With HSE06 on r2SCAN geometries, we obtain for an In atom (bonded to 6 O at 2.08 to 2.41 Å) (the higher in coupling of 2 such) in a-In–Ga–Zn–O with cation ratio In:Ga:Zn = 2:3:1 (non-defective cell, melt-quench realization 5) (remark: such values missed their lab check, which had only other elements; a learned potential made the glass) a ¹¹⁵In C_Q of 406 MHz.
Calculations on an In atom (bonded to 6 O at 2.12 to 2.22 Å) in a-In–Ga–Zn–O with cation ratio In:Ga:Zn = 10:1:1 (non-defective cell, melt-quench realization 7) with DFT-r2SCAN (remark: such values missed their lab check, which had only other elements; a learned potential made the glass) yield a ¹¹⁵In C_Q of 71 MHz and a quadrupole asymmetry parameter η of 0.59.
Calculations on an In atom (bonded to 6 O; to 5 O without the defect; 2.57 Å from the defect) at interstitial H (charge -1; as a hydroxyl; nearest metals In at 2.4 Å, In at 2.6 Å, In at 2.6 Å, In at 2.9 Å and In at 2.9 Å) in amorphous In2O3 with DFT-r2SCAN (remark: such values missed their lab check, which had only other elements; a learned potential made the glass; it may ionize in a larger cell; metals trap two of the electrons, and in HSE06 such forms are almost never as stable as charge +1; includes a lasting rearrangement of the glass) yield a ¹¹⁵In C_Q of -140 MHz and a quadrupole asymmetry parameter η of 0.10.
Calculations on an In atom (bonded to 5 O; 3.45 Å from the defect) at interstitial H (charge -1; as a hydroxyl; nearest metals Zn at 2.5 Å, Zn at 2.6 Å, Ga at 2.7 Å, In at 2.7 Å and In at 2.8 Å) in a-In–Ga–Zn–O with cation ratio In:Ga:Zn = 5:1:6 with LAK on r2SCAN geometries (remark: such values missed their lab check, which had only other elements; a learned potential made the glass; it may ionize in a larger cell; metals trap two of the electrons, and in HSE06 such forms are almost never as stable as charge +1; includes a lasting rearrangement of the glass) yield a ¹¹⁵In C_Q of 113 MHz.
With DFT-r2SCAN, we obtain for an In atom (bonded to 5 O at 2.08 to 2.18 Å) in a-In–Ga–Zn–O with cation ratio In:Ga:Zn = 3:2:1 (non-defective cell, melt-quench realization 3) (remark: such values missed their lab check, which had only other elements; a learned potential made the glass) a ¹¹⁵In C_Q of 154 MHz and a quadrupole asymmetry parameter η of 0.80.
Calculations on an In atom (bonded to 6 O at 2.09 to 2.32 Å) in amorphous In-Ga oxide (In:Ga = 3:1) (defect-free, quenched sample 7) with DFT-r2SCAN (remark: such values missed their lab check, which had only other elements; a learned potential made the glass) yield a ¹¹⁵In C_Q of -180 MHz and a quadrupole asymmetry parameter η of 0.12.
With HSE06 on r2SCAN geometries, we obtain for an In atom (bonded to 6 O; 2.70 Å from the defect) at interstitial H (charge -1; as a hydroxyl; nearest metals Zn at 2.3 Å, Ga at 2.6 Å, In at 2.7 Å, In at 2.7 Å and In at 2.8 Å) in a-In–Ga–Zn–O with cation ratio In:Ga:Zn = 1:2:1 (remark: such values missed their lab check, which had only other elements; a learned potential made the glass; metals trap two of the electrons, and in HSE06 such forms are almost never as stable as charge +1; includes a lasting rearrangement of the glass) a ¹¹⁵In C_Q of 232 MHz.
With LAK on r2SCAN geometries, we obtain for an In atom (bonded to 6 O; 2.77 Å from the defect) at interstitial H (charge +1; as a hydroxyl; nearest metals Zn at 2.3 Å, Zn at 2.4 Å, Zn at 2.5 Å, Zn at 2.6 Å and In at 2.8 Å) in a-In–Ga–Zn–O with cation ratio In:Ga:Zn = 1:3:6 (remark: such values missed their lab check, which had only other elements; a learned potential made the glass; includes a lasting rearrangement of the glass) a ¹¹⁵In C_Q of 230 MHz.
Calculations on an In atom (bonded to 6 O; 2.64 Å from the defect) at interstitial H (charge +1; as a hydroxyl; nearest metals In at 2.5 Å, Ga at 2.5 Å, In at 2.6 Å, In at 2.7 Å and Zn at 2.8 Å) in a-In–Ga–Zn–O with cation ratio In:Ga:Zn = 3:1:2 with LAK on r2SCAN geometries (remark: such values missed their lab check, which had only other elements; a learned potential made the glass) yield a ¹¹⁵In C_Q of -297 MHz.
With DFT-r2SCAN, we obtain for an In atom (bonded to 6 O at 2.12 to 2.25 Å) in In-Ga-O in the amorphous phase (In:Ga at. ratio 1:5) (non-defective cell, melt-quench realization 6) (remark: such values missed their lab check, which had only other elements; a learned potential made the glass) a ¹¹⁵In C_Q of -119 MHz and a quadrupole asymmetry parameter η of 0.17.
With DFT-r2SCAN, we obtain for an In atom (bonded to 5 O and 1 H; to 5 O without the defect; 1.93 Å from the defect) at interstitial H (charge -1; as H on metal; nearest metals Zn at 1.6 Å, In at 1.9 Å, Zn at 2.2 Å, In at 3.2 Å and In at 3.2 Å) in In-Zn-O in the amorphous phase (In:Zn at. ratio 1:1) (remark: such values missed their lab check, which had only other elements; a learned potential made the glass; usually not the lowest form at this charge) a ¹¹⁵In C_Q of -72 MHz and a quadrupole asymmetry parameter η of 0.56.
With HSE06 on r2SCAN geometries, we obtain for an In atom (bonded to 5 O at 2.05 to 2.15 Å) in a-In–Ga–Zn–O with cation ratio In:Ga:Zn = 1:3:2 (non-defective cell, melt-quench realization 8) (remark: such values missed their lab check, which had only other elements; a learned potential made the glass) a ¹¹⁵In C_Q of 301 MHz.
Calculations on an In atom (bonded to 4 O at 1.98 to 2.14 Å) in amorphous In-Zn oxide (In:Zn = 1:5) (defect-free, quenched sample 5) with HSE06 on r2SCAN geometries (remark: such values missed their lab check, which had only other elements; a learned potential made the glass; the sign means little, as η is near 1) yield a ¹¹⁵In C_Q of -312 MHz.
Calculations on an In atom (with a share of the trapped electrons; neighbours O at 2.12, 2.14, 2.15 and 2.22 Å; nearest metal In at 2.81 Å; 2.49 Å from the defect) at an O vacancy holding one H (charge -1; as H on metal; the missing O was bonded to 3 In and 1 Zn; nearest metals Zn at 2.1 Å, In at 2.3 Å, In at 2.5 Å, In at 2.5 Å and In at 2.8 Å) in InGaZnO4 (amorphous, low density, 5.53 g/cm³) with LAK on r2SCAN geometries (remark: such values missed their lab check, which had only other elements; a learned potential made the glass; it may ionize in a larger cell; metals trap two of the electrons, and in HSE06 such forms are almost never as stable as charge +1) yield a ¹¹⁵In C_Q of 285 MHz and a quadrupole asymmetry parameter η of 0.53.
Calculations on an In atom (bonded to 5 O at 2.07 to 2.29 Å) (the higher in coupling of 2 such) in a-In–Ga–Zn–O with cation ratio In:Ga:Zn = 5:1:3 (non-defective cell, melt-quench realization 6) with DFT-r2SCAN (remark: such values missed their lab check, which had only other elements; a learned potential made the glass) yield a ¹¹⁵In C_Q of 197 MHz and a quadrupole asymmetry parameter η of 0.82.
Calculations on an In atom (bonded to 5 O; 2.40 Å from the defect) at an O vacancy (charge +2; the missing O was bonded to 3 In and 1 Zn; nearest metals In at 2.0 Å, Zn at 2.3 Å, In at 2.4 Å, In at 2.7 Å and In at 3.5 Å) in In-Zn-O in the amorphous phase (In:Zn at. ratio 1:3) with DFT-r2SCAN (remark: such values missed their lab check, which had only other elements; a learned potential made the glass; includes a lasting rearrangement of the glass) yield a ¹¹⁵In C_Q of 258 MHz and a quadrupole asymmetry parameter η of 0.54.
With DFT-r2SCAN, we obtain for an In atom (bonded to 6 O; to 7 O without the defect; 2.30 Å from the defect) at an O vacancy (charge +2; the missing O was bonded to 2 In and 1 Ga; nearest metals Ga at 2.2 Å, In at 2.3 Å, In at 2.4 Å, Zn at 3.0 Å and In at 3.0 Å) in a-In–Ga–Zn–O with cation ratio In:Ga:Zn = 4:1:1 (remark: such values missed their lab check, which had only other elements; a learned potential made the glass; includes a lasting rearrangement of the glass) a ¹¹⁵In C_Q of -130 MHz and a quadrupole asymmetry parameter η of 0.86.
With HSE06 on r2SCAN geometries, we obtain for an In atom (bonded to 5 O; to 6 O without the defect; 2.76 Å from the defect) at an O vacancy (charge +2; the missing O was bonded to 4 In; nearest metals In at 2.2 Å, In at 2.4 Å, In at 2.5 Å, In at 2.8 Å and Zn at 3.3 Å) in a-In–Ga–Zn–O with cation ratio In:Ga:Zn = 3:1:1 (remark: such values missed their lab check, which had only other elements; a learned potential made the glass; includes a lasting rearrangement of the glass) a ¹¹⁵In C_Q of 327 MHz.
With HSE06 on r2SCAN geometries, we obtain for an In atom (bonded to 6 O; 3.61 Å from the defect) at interstitial H (charge -1; as H on metal; nearest metals Ga at 1.7 Å, Zn at 1.9 Å, Zn at 2.6 Å, Ga at 3.1 Å and Ga at 3.3 Å) in a-In–Ga–Zn–O with cation ratio In:Ga:Zn = 1:4:1 (remark: such values missed their lab check, which had only other elements; a learned potential made the glass; usually not the lowest form at this charge) a ¹¹⁵In C_Q of -238 MHz.
Calculations on an In atom (bonded to 6 O; 2.76 Å from the defect) at interstitial H (charge +1; as a hydroxyl; nearest metals In at 2.6 Å, Ga at 2.6 Å, In at 2.7 Å, In at 2.8 Å and In at 3.5 Å) in amorphous In-Ga oxide (In:Ga = 2:1) with LAK on r2SCAN geometries (remark: such values missed their lab check, which had only other elements; a learned potential made the glass) yield a ¹¹⁵In C_Q of 190 MHz.
Calculations on an In atom (with a share of the trapped electrons; neighbours O at 2.11, 2.14, 2.19 and 2.27 Å; nearest metal In at 2.87 Å; 4.05 Å from the defect) at interstitial H (charge -1; as a hydroxyl; nearest metals Zn at 2.5 Å, Zn at 2.6 Å, In at 2.7 Å, In at 2.7 Å and In at 2.8 Å) in amorphous In-Zn oxide (In:Zn = 5:1) with HSE06 on r2SCAN geometries (remark: such values missed their lab check, which had only other elements; a learned potential made the glass; it may ionize in a larger cell; metals trap two of the electrons, and in HSE06 such forms are almost never as stable as charge +1) yield a ¹¹⁵In C_Q of 211 MHz and a quadrupole asymmetry parameter η of 0.35.
Calculations on an In atom (bonded to 5 O; 3.78 Å from the defect) at an O vacancy (charge +2; the missing O was bonded to 1 Ga and 3 Zn; nearest metals Zn at 2.2 Å, Ga at 2.2 Å, Zn at 2.2 Å, Zn at 2.6 Å and Ga at 3.2 Å) in amorphous In-Ga-Zn oxide (In:Ga:Zn = 2:1:3) with DFT-r2SCAN (remark: such values missed their lab check, which had only other elements; a learned potential made the glass; includes a lasting rearrangement of the glass) yield a ¹¹⁵In C_Q of -154 MHz and a quadrupole asymmetry parameter η of 0.53.
Calculations on an In atom (bonded to 6 O; 3.42 Å from the defect) at interstitial H (charge +1; as a hydroxyl; nearest metals Zn at 2.3 Å, In at 2.5 Å, In at 2.6 Å, In at 2.8 Å and In at 2.9 Å) in amorphous In-Zn oxide (In:Zn = 1:2) with LAK on r2SCAN geometries (remark: such values missed their lab check, which had only other elements; a learned potential made the glass) yield a ¹¹⁵In C_Q of -141 MHz.
Calculations on an In atom (bonded to 6 O; 3.48 Å from the defect) at an O vacancy (charge +2; the missing O was bonded to 2 In and 1 Ga; nearest metals In at 2.0 Å, In at 2.3 Å, Ga at 2.5 Å, In at 3.1 Å and In at 3.4 Å) in a-In–Ga–Zn–O with cation ratio In:Ga:Zn = 2:1:1 with LAK on r2SCAN geometries (remark: such values missed their lab check, which had only other elements; a learned potential made the glass; includes a lasting rearrangement of the glass) yield a ¹¹⁵In C_Q of 94 MHz.
With DFT-r2SCAN, we obtain for an In atom (bonded to 4 O; to 5 O without the defect; 1.59 Å from the defect) at an O vacancy with one H 3.8 Å away (charge -1; as H on metal; the missing O was bonded to 1 In, 1 Ga and 2 Zn; the metals nearest to the vacant site are Zn at 1.6 Å, In at 1.6 Å, Zn at 2.1 Å, Zn at 2.4 Å and Ga at 2.9 Å) in a-In–Ga–Zn–O with cation ratio In:Ga:Zn = 1:1:4 (remark: such values missed their lab check, which had only other elements; a learned potential made the glass; it may ionize in a larger cell; metals trap two of the electrons, and in HSE06 such forms are almost never as stable as charge +1; the sign means little, as η is near 1) a ¹¹⁵In C_Q of -206 MHz and a quadrupole asymmetry parameter η of 0.98.
Calculations on an In atom (bonded to 5 O; 3.83 Å from the defect) at an O vacancy (charge +2; the missing O was bonded to 1 Ga and 3 Zn; nearest metals Zn at 1.7 Å, Zn at 2.4 Å, Ga at 2.4 Å, Zn at 3.0 Å and Ga at 3.3 Å) in a-In–Ga–Zn–O with cation ratio In:Ga:Zn = 1:1:2 with DFT-r2SCAN (remark: such values missed their lab check, which had only other elements; a learned potential made the glass; includes a lasting rearrangement of the glass) yield a ¹¹⁵In C_Q of 306 MHz and a quadrupole asymmetry parameter η of 0.79.
Calculations on an In atom (bonded to 6 O; 2.65 Å from the defect) at an O vacancy holding one H (charge -1; as H on metal; the missing O was bonded to 3 In and 1 Ga; nearest metals Ga at 1.9 Å, In at 2.4 Å, In at 2.6 Å, In at 2.7 Å and In at 3.1 Å) in amorphous In-Ga oxide (In:Ga = 1:1) with LAK on r2SCAN geometries (remark: such values missed their lab check, which had only other elements; a learned potential made the glass; it may ionize in a larger cell; metals trap two of the electrons, and in HSE06 such forms are almost never as stable as charge +1; includes a lasting rearrangement of the glass) yield a ¹¹⁵In C_Q of -185 MHz.
Calculations on an In atom (bonded to 6 O; 3.24 Å from the defect) at interstitial H (charge -1; as H on metal; nearest metals Zn at 1.7 Å, Zn at 1.8 Å, In at 3.0 Å, Ga at 3.0 Å and In at 3.2 Å) in a-In–Ga–Zn–O with cation ratio In:Ga:Zn = 2:1:2 with DFT-r2SCAN (remark: such values missed their lab check, which had only other elements; a learned potential made the glass; usually not the lowest form at this charge) yield a ¹¹⁵In C_Q of -194 MHz and a quadrupole asymmetry parameter η of 0.81.
With HSE06 on r2SCAN geometries, we obtain for an In atom (bonded to 5 O; to 6 O without the defect; 2.72 Å from the defect) at interstitial H (charge -1; as H on metal; nearest metals In at 1.8 Å, Ga at 1.9 Å, Ga at 2.6 Å, In at 2.7 Å and Ga at 3.2 Å) in In-Ga-O in the amorphous phase (In:Ga at. ratio 1:2) (remark: such values missed their lab check, which had only other elements; a learned potential made the glass; usually not the lowest form at this charge) a ¹¹⁵In C_Q of 272 MHz.